Computed values

PtAu3In2 [C2/m], neutral Au vacancy (12-fold site), 36-atom cell, from the pure elements by HSE (remark: doubtful: it includes the strain energy of another functional's geometry) → defect formation energy 0.1 eV
LaScGa6 [P4/mmm], Zn substituting for Ga (next to 8 Ga, 2 La and 2 Sc), 1 in 24 by r2SCAN+rVV10 → energy of substitution 0.3 eV
CoNi5 [P4/mmm], (101) surface, 11.9 Å film by r²SCAN → total magnetic moment per atom 0.9 μB per atom
TiW [Cmme] by PET-OMAD-S (machine-learned potential) → mean atomic volume 16 A^3/atom